formula; case; method; remark; share of the named motion in the band [%]
amorphous SiO2 with 4.1 OH per nm²; "band of the rock of CH3 bonded to C (mixed with the N-C stretch of CH2 bonded to C and N; C-C stretch of CH3 bonded to C; the lower in wavenumber of 2 such; one mode per cell) at the reacting site before the step O-H* + (O)2Hf(NEtMe)2* → (O)3Hf(NEtMe)* + HNEtMe (earlier: Hf(NEtMe)4 binds at O-H and loses NEtMe as HNEtMe, then the grafted group loses NEtMe as HNEtMe to another O-H), 1.5 nm² cell"; r²SCAN+rVV10; one small patch, and a learned potential made the glass; 27
H-saturated Si(100)-2×1 (two H per dimer, one on each Si); "band of the bend of CH bonded to two C (mixed with the C-C stretch of CH bonded to two C; the 4th highest in wavenumber of 9 such; one mode per cell) at the reacting site after the step Si-H* + SiPh(OMe)3 → Si-SiPh(OMe)2* + MeOH, supercell cross-section 1.2 nm²"; r²SCAN+rVV10; the product may have lower forms; 51
β-Si3N4(10-10) with NH2 and NH coverages of 4.5 and 4.5 nm⁻²; "band of the rock of NH2 bonded to Si (the lower in wavenumber of 2 such; 2 modes per cell) at the reacting site after the step N-H* + HfCl4 → N-HfCl3* + HCl, supercell cross-section 1.3 nm²"; r²SCAN+rVV10; "the product may have lower forms; less sure, as it couples to atoms that were held"; 50
hydroxylated m-HfO2(-111) with 2.3 terminal and 2.3 bridging OH groups per nm²; band of the Hf-F stretch of F bonded to Hf and Mo (one mode per cell) at the reacting site after the step O-MoF5* + H2O → O-MoF4(OH)* + HF (earlier: MoF6 binds at O-H and loses F as HF), supercell cross-section 1.3 nm²; r²SCAN+rVV10; "other bonds also changed, which the equation doesn't show; the product may have lower forms; less sure, as it couples to atoms that were held"; 35
bare Mo(110) surface; "band of the twist of CH2 bonded to C and two Mo (mixed with the twist of CH2 bonded to C and three Mo; rock of CH2 bonded to C and two Mo; one mode per cell) at the reacting site after the step Et* → CH2=CH2* + H* (earlier: Et is adsorbed alone), supercell cross-section 1.1 nm²"; r²SCAN+rVV10; the product may have lower forms; 33
hydroxylated α-Al2O3(0001) (15.3 bridging OH/nm²); "band of the bend of OH bonded to two Al (mixed with the rock of CH3 bonded to Si; the 3rd highest in wavenumber of 3 such; 3 modes per cell) at the reacting site before the step O-SiMe3* + AlMe3 → O-AlMe2* + SiMe4 (earlier: SiMe3(NMe2) binds at O-H and loses NMe2 as HNMe2), supercell cross-section 1.4 nm²"; r²SCAN+rVV10; -; 54